Simulation summary

With HSE06, we obtain for TbH2Br (space group R-3m) an electronic contribution to the dielectric constant of 4.93, a refractive index n of 2.22, a birefringence magnitude of 0.294, an electronic zero-frequency reflectivity R(0) of 0.144 and an electronic polarizability volume of 8.49 Å³ per formula unit.

Calculations on PdNdKO₃ (space group C2/m) with HSE06 yield an electronic contribution to the dielectric constant of 4.37, a refractive index n of 2.09, a birefringence magnitude of 0.328, an electronic zero-frequency reflectivity R(0) of 0.125 and an electronic polarizability volume of 11.8 Å³ per formula unit.

Calculations on Ga₆Sr₅O₁₄ (space group P2₁/c) with r²SCAN yield an electronic contribution to the dielectric constant of 3.26, an ionic dielectric constant ε_ion of 7.57, a refractive index n of 1.81, a birefringence magnitude of 0.011, an electronic zero-frequency reflectivity R(0) of 0.083 and an electronic polarizability volume of 37.3 Å³ per formula unit.

With HSE06, we obtain for lammerite (Cu₃As₂O₈) an electronic contribution to the dielectric constant of 3.72, a refractive index n of 1.93, a birefringence magnitude of 0.083, an electronic zero-frequency reflectivity R(0) of 0.100 and an electronic polarizability volume of 16.8 Å³ per formula unit. As measured, it has a refractive index of 1.9 (lammerite, at 589 nm).

Calculations on PdGeTeO6 (space group P-31c) with r2SCAN and HSE06 yield an electronic contribution to the dielectric constant of 4.47, an ionic dielectric constant ε_ion of 5.22, a refractive index n of 2.11, a birefringence magnitude of 0.060, an electronic zero-frequency reflectivity R(0) of 0.128 and an electronic polarizability volume of 13.2 Å³ per formula unit.

With HSE06, we obtain for Ba₃CoC₃N₃ (space group P6₃/m) an electronic contribution to the dielectric constant of 6.07, a refractive index n of 2.46, a birefringence magnitude of 0.186, an electronic zero-frequency reflectivity R(0) of 0.178 and an electronic polarizability volume of 30.8 Å³ per formula unit.

With r²SCAN, we obtain for Ga3VO7 (space group R3m) an electronic contribution to the dielectric constant of 3.88, an ionic dielectric constant ε_ion of 6.05, a refractive index n of 1.97, a birefringence magnitude of 0.002, an electronic zero-frequency reflectivity R(0) of 0.107 and an electronic polarizability volume of 15.3 Å³ per formula unit.

Calculations on Gd2TiO5 (space group P21/c) with r2SCAN and HSE06 yield an electronic contribution to the dielectric constant of 3.82, an ionic dielectric constant ε_ion of 9.65, a refractive index n of 1.95, a birefringence magnitude of 0.116, an electronic zero-frequency reflectivity R(0) of 0.104 and an electronic polarizability volume of 13.3 Å³ per formula unit.

With HSE06, we obtain for Dy₂Se₃ (space group Pnma) an electronic contribution to the dielectric constant of 8.07, a refractive index n of 2.84, a birefringence magnitude of 0.102, an electronic zero-frequency reflectivity R(0) of 0.230 and an electronic polarizability volume of 20.5 Å³ per formula unit.

Calculations on Sr2Sc2(B2O5)(BO3)2 (space group P-1) with r²SCAN yield an electronic contribution to the dielectric constant of 3.17, an ionic dielectric constant ε_ion of 8.23, a refractive index n of 1.78, a birefringence magnitude of 0.118, an electronic zero-frequency reflectivity R(0) of 0.079 and an electronic polarizability volume of 22.1 Å³ per formula unit.

With HSE06, we obtain for TaScPtO₆ (space group P4₂nm) an electronic contribution to the dielectric constant of 5.38, a refractive index n of 2.32, a birefringence magnitude of 0.164, an electronic zero-frequency reflectivity R(0) of 0.158 and an electronic polarizability volume of 14.8 Å³ per formula unit.

Calculations on MoY₂Ba₃O₉ (space group C2/c) with r²SCAN yield an electronic contribution to the dielectric constant of 4.50, an ionic dielectric constant ε_ion of 36.8, a refractive index n of 2.12, a birefringence magnitude of 0.021, an electronic zero-frequency reflectivity R(0) of 0.129 and an electronic polarizability volume of 29.7 Å³ per formula unit.

Calculations on Fe₄BaSb₂O₁₂ (space group I4/m) with r2SCAN+U and HSE06 yield an electronic contribution to the dielectric constant of 4.32, an ionic dielectric constant ε_ion of 13.5, a refractive index n of 2.08, a birefringence magnitude of 0.118, an electronic zero-frequency reflectivity R(0) of 0.123 and an electronic polarizability volume of 29.9 Å³ per formula unit.

Calculations on thortveitite-type Sc₂Ge₂O₇ (space group C2/m) with HSE06 yield an electronic contribution to the dielectric constant of 3.36, a refractive index n of 1.83, a birefringence magnitude of 0.042, an electronic zero-frequency reflectivity R(0) of 0.087 and an electronic polarizability volume of 14.4 Å³ per formula unit. Experimentally, it has a refractive index of 1.847.

With r²SCAN, we obtain for CuYSrS₃ (space group Cmcm) an electronic contribution to the dielectric constant of 5.98, an ionic dielectric constant ε_ion of 8.35, a refractive index n of 2.44, a birefringence magnitude of 0.179, an electronic zero-frequency reflectivity R(0) of 0.176 and an electronic polarizability volume of 19.5 Å³ per formula unit.

Calculations on HgAu2F8 (space group P4/mcc) with r²SCAN yield an electronic contribution to the dielectric constant of 2.93, an ionic dielectric constant ε_ion of 2.36, a refractive index n of 1.71, a birefringence magnitude of 0.103, an electronic zero-frequency reflectivity R(0) of 0.069 and an electronic polarizability volume of 16.4 Å³ per formula unit.

With r2SCAN+U and HSE06, we obtain for CrLiP₂O₇ (space group P2₁) an electronic contribution to the dielectric constant of 2.82, an ionic dielectric constant ε_ion of 3.37, a refractive index n of 1.68, a birefringence magnitude of 0.050, an electronic zero-frequency reflectivity R(0) of 0.064 and an electronic polarizability volume of 11.3 Å³ per formula unit.

With HSE06, we obtain for YTlTe₂ (space group R-3m) an electronic contribution to the dielectric constant of 8.56, a refractive index n of 2.93, a birefringence magnitude of 0.110, an electronic zero-frequency reflectivity R(0) of 0.241 and an electronic polarizability volume of 23.3 Å³ per formula unit.

Calculations on In₂PrCl₅ (space group Pnma) with HSE06 yield an electronic contribution to the dielectric constant of 4.23, a refractive index n of 2.06, a birefringence magnitude of 0.056, an electronic zero-frequency reflectivity R(0) of 0.119 and an electronic polarizability volume of 27.4 Å³ per formula unit.

Calculations on Sc2Se3 (space group P-31c) with HSE06 yield an electronic contribution to the dielectric constant of 7.46, a refractive index n of 2.73, a birefringence magnitude of 0.102, an electronic zero-frequency reflectivity R(0) of 0.215 and an electronic polarizability volume of 20.1 Å³ per formula unit.

Calculations on Nb₂MnBa₃O₉ (space group P-3m1) with r2SCAN+U and HSE06 yield an electronic contribution to the dielectric constant of 4.49, an ionic dielectric constant ε_ion of 53.5, a refractive index n of 2.12, a birefringence magnitude of 0.025, an electronic zero-frequency reflectivity R(0) of 0.129 and an electronic polarizability volume of 27.1 Å³ per formula unit.

Calculations on Sn₂TiO₆ (space group P4₂/mnm) with HSE06 yield an electronic contribution to the dielectric constant of 4.50, a refractive index n of 2.12, a birefringence magnitude of 0.125, an electronic zero-frequency reflectivity R(0) of 0.129 and an electronic polarizability volume of 13.3 Å³ per formula unit.

Calculations on Sn₂MnSr₃O₉ (space group P-3m1) with HSE06 yield an electronic contribution to the dielectric constant of 4.51, a refractive index n of 2.12, a birefringence magnitude of 0.017, an electronic zero-frequency reflectivity R(0) of 0.130 and an electronic polarizability volume of 24.2 Å³ per formula unit.

With HSE06, we obtain for PdGeS₃ (space group C2/m) an electronic contribution to the dielectric constant of 6.47, a refractive index n of 2.54, a birefringence magnitude of 0.702, an electronic zero-frequency reflectivity R(0) of 0.190 and an electronic polarizability volume of 16.5 Å³ per formula unit.

Calculations on zircon-type VYO₄ with r²SCAN yield an electronic contribution to the dielectric constant of 3.96, an ionic dielectric constant ε_ion of 7.20, a refractive index n of 1.99, a birefringence magnitude of 0.189, an electronic zero-frequency reflectivity R(0) of 0.110 and an electronic polarizability volume of 9.47 Å³ per formula unit. In experiments on it, the refractive index is 1.98 (zircon type, at 589 nm, synthetic) and the size of the birefringence is 0.23 (tetragonal, single crystal, at 589 nm).

Calculations on Te₂SO₄F₆ (space group P2₁2₁2₁) with r²SCAN yield an electronic contribution to the dielectric constant of 2.67, an ionic dielectric constant ε_ion of 5.53, a refractive index n of 1.63, a birefringence magnitude of 0.094, an electronic zero-frequency reflectivity R(0) of 0.058 and an electronic polarizability volume of 16.9 Å³ per formula unit.

With HSE06, we obtain for Cs₂B₁₂Br₁₂ (space group R-3) an electronic contribution to the dielectric constant of 3.13, a refractive index n of 1.77, a birefringence magnitude of 0.024, an electronic zero-frequency reflectivity R(0) of 0.077 and an electronic polarizability volume of 61.3 Å³ per formula unit.

Calculations on NaVSi2O6 (space group C2/c) with r2SCAN+U and HSE06 yield an electronic contribution to the dielectric constant of 3.07, an ionic dielectric constant ε_ion of 4.75, a refractive index n of 1.75, a birefringence magnitude of 0.054, an electronic zero-frequency reflectivity R(0) of 0.075 and an electronic polarizability volume of 10.4 Å³ per formula unit.

With r2SCAN and r2SCAN+rVV10, we obtain for RbBSe₃ (space group P2₁/c) an electronic contribution to the dielectric constant of 4.62, an ionic dielectric constant ε_ion of 2.78, a refractive index n of 2.15, a birefringence magnitude of 0.439, an electronic zero-frequency reflectivity R(0) of 0.133 and an electronic polarizability volume of 17.3 Å³ per formula unit.

With r2SCAN+U and HSE06, we obtain for VPO₄F (space group P-1) an electronic contribution to the dielectric constant of 3.69, an ionic dielectric constant ε_ion of 10.7, a refractive index n of 1.92, a birefringence magnitude of 0.241, an electronic zero-frequency reflectivity R(0) of 0.100 and an electronic polarizability volume of 9.40 Å³ per formula unit.

With HSE06, we obtain for TlCdBr3 (space group Pnma) an electronic contribution to the dielectric constant of 4.44, a refractive index n of 2.11, a birefringence magnitude of 0.003, an electronic zero-frequency reflectivity R(0) of 0.127 and an electronic polarizability volume of 18.8 Å³ per formula unit.

With HSE06, we obtain for Al₂BaS₄ (space group Cccm) an electronic contribution to the dielectric constant of 4.06, a refractive index n of 2.02, a birefringence magnitude of 0.073, an electronic zero-frequency reflectivity R(0) of 0.113 and an electronic polarizability volume of 21.4 Å³ per formula unit.